First-principles data

## the gas-phase dissociation GaCl2(NSi2H6) → GaCl(NSi2H6) + Cl
B2GP-PLYP-D3(BJ)//ωB97X-D3(BJ) results
remark: not checked against measurements
bond dissociation energy (BDE) at 0 K: 4.25 eV

## amorphous oxide of Ga and Zn in the atomic ratio 2:1, O atom (neighbours Zn at 1.93 Å (which has 4 O), Ga at 1.96 Å (4 O), Zn at 2.04 Å (4 O), Zn at 2.19 Å (5 O); 3.26 Å from the defect) at an O vacancy (charge +1; the missing O was bonded to 1 Ga and 2 Zn; nearest metals Zn at 1.5 Å, Ga at 2.0 Å, Zn at 2.8 Å, Ga at 3.0 Å and Zn at 3.1 Å)
HSE06 on r2SCAN geometries results
remark: not checked against measurements; a learned potential made the glass; this form is never the stable one in HSE06
¹⁷O Fermi contact term: -33.3 MHz
¹⁷O hyperfine coupling Axx (smallest-magnitude principal value): -22.2 MHz
¹⁷O HFC tensor principal value of intermediate magnitude: -22.4 MHz
principal ¹⁷O HFCC (largest in magnitude): -55.3 MHz